Computed values

M'-lutetium tantalate, +2% biaxial strain in the (100) plane, other dimensions held by DFT (PBEsol) -> calculated band-gap energy 4.03 eV